Computed values

tetragonal InAl2 [I4/mmm, no. 139], at a pressure of 4 GPa
functional: PBEsol
relative volume change: -5.573 %

Ba3Mg2Bi3 [P-4m2], at 6 GPa
functional: PBE
relative volume change: -20.34 %

La2RuAlO6 [P4/mmm], at 3 GPa
functional: PBEsol
relative volume change: -1.371 %

tetragonal RuSn2 [I4/mcm, no. 140], at a pressure of 10 GPa
functional: r²SCAN
relative volume change: -6.196 %